Simulation summary

crystal  space group  system  method  remark  result
cubic boron arsenide  F-43m, No. 216  phosphorus-on-boron substitution, q = +2  GGA-PBEsol  from a small supercell, whose images affect the defect strongly  distance from P to As (the 4 nearest As) 2.29 Å; stretching force constant between P and As (the 4 nearest As) 9.1 eV/Å²
amorphous InGaZnO4 quenched at 270 K/ps  -  In atom (bonded to 5 O; to 4 O without the defect; 2.85 Å from the defect) at interstitial H (charge -1; as a hydroxyl; nearest metals Ga at 2.4 Å, In at 2.5 Å, Zn at 2.5 Å, In at 2.8 Å and In at 2.8 Å)  r²SCAN  not checked against measurements; a learned potential made the glass; metals trap two of the electrons, and in HSE06 such forms are almost never as stable as charge +1; includes a lasting rearrangement of the glass; without the cell's charged background, about 0.2 eV higher per unit of positive charge; with the core hole its sign may differ  initial-state In 1s binding-energy shift (relative to its element's mean in the defect-free film) -0.16 eV; initial-state In 1s binding-energy shift (relative to the same atom without the defect) -0.22 eV
antipolar orthorhombic (Pbca) ZrO2 with Gd on 6.25% of the cation sites and compensating vacancies on 1.56% of the O sites  -  stress-free, one quasi-random Zr30Gd2O63 cell  r²SCAN  not checked against measurements; 4f levels left out  calculated band gap (counting any defect levels) 3.90 eV
PH* → H* + P* on Co/Si-terminated CoSi(100)  -  -  r2SCAN+rVV10//rev-vdW-DF2  the same calculation in rev-vdW-DF2 missed its lab check; the slab's lower magnetic state isn't used  activation barrier from the adsorbed reactant 0.03 eV
rhodium metal (Rh)  Fm-3m, No. 225  freestanding [100]-oriented nanowire, 0.43 nm in diameter,, 4 atoms per period  PBEsol on rescaled r2SCAN geometries  this method missed its lab check on elements' work functions  work function 4.16 eV
Al2O3 film on the In-terminated InAs(001) substrate  -  model's 40 As atoms bonded to four In in the InAs in a stack  PBEsol on HSE06 geometries  atoms' shifts narrowly missed their lab check; one small model of the interface  mean initial-state As 3d binding-energy shift (relative to the mean line inside the InAs) -0.03 eV; lowest initial-state As 3d binding-energy shift (relative to the mean line inside the InAs) -0.42 eV; highest initial-state As 3d binding-energy shift (relative to the mean line inside the InAs) 0.19 eV
non-centrosymmetric orthorhombic HfO2 (Pca2_1) with a cation-site Y fraction of 12.5%, a compensating O-site vacancy fraction of 3.12% and dopant clustering on adjacent sites  -  unstrained Hf28Y4O62 supercell  HSE  not checked against measurements  Hill bulk modulus 201 GPa; Hill shear modulus 92 GPa
amorphous In-Ga-Zn oxide (In:Ga:Zn = 4:1:1)  -  In atom (bonded to 4 O; 3.60 Å from the defect) at an O vacancy (charge 0; the missing O was bonded to 1 In and 2 Ga; nearest metals Ga at 1.4 Å, In at 1.9 Å, Ga at 2.0 Å, In at 3.5 Å and In at 3.6 Å)  r²SCAN  such values missed their lab check, which had only other elements; a learned potential made the glass  quadrupole coupling C_Q of ¹¹⁵In -159 MHz; field-gradient asymmetry η 0.60
gaseous GaCl3(NH3)  -  name: amminetrichlorogallium  ωB97X-D3(BJ)  -  zero-point energy 1.175 eV; lowest harmonic wavenumber 34 cm-1; highest harmonic wavenumber 3604 cm-1
the aqueous equilibrium [Ir(OH)4(H2O)2] ⇌ [Ir(OH)5(H2O)]⁻ + H⁺  -  -  ωB97M-V/SMD//B3LYP-D4 with 12 explicit outer waters  this method missed its lab check; the method's mean absolute error on like measurements is 1.6 log units  pKa at 25 °C 6.2; standard Gibbs energy of reaction at 25 °C 35.4 kJ/mol
HfF4/α-MoO3(010) adsorption system, bare surface  -  molecular adsorption, coverage 0.77 nm⁻²  r2SCAN+rVV10  -  deformation energy of the surface 0.08 eV; deformation energy of the adsorbate 0.16 eV; interaction energy of the deformed adsorbate and surface -1.16 eV; nonlocal dispersion term of the adsorption energy -0.32 eV; zero-point energy change on adsorption 0.02 eV; highest harmonic wavenumber of the adsorbate 669 cm-1
polar Pca2_1 ZrO2(001) slab between the (0001) faces of two zirconium electrodes shorted together  -  8 cation planes thick, hcp Zr strained to fit the film, abrupt single-domain model, polarization counted from cubic fluorite, at the interface that the polarization points toward  r2SCAN+rVV10  not checked against measurements; the electrode is strained by up to 6.2%; an electrode reconstructed; the film reconstructed here  areal density of contacts from the film's O to the electrode's Zr 22.5 per nm²; shortest length of contacts from the film's O to the electrode's Zr 2.15 Å; mean length of contacts from the film's O to the electrode's Zr 2.29 Å; areal density of contacts from the film's Zr to the electrode's Zr 30.0 per nm²; shortest length of contacts from the film's Zr to the electrode's Zr 3.05 Å; mean length of contacts from the film's Zr to the electrode's Zr 3.51 Å